First-principles data

[PET-OMat-S (machine-learned potential)] SnAu4Sb in P4/mmm: elastic stiffness coefficient c44 = 6.69 GPa, Poisson's ratio (Voigt–Reuss–Hill average) = 0.433, longitudinal sound speed in the polycrystalline material = 2.823 km/s, polycrystalline shear wave velocity = 0.969 km/s, Debye characteristic temperature from elastic data = 119.4 K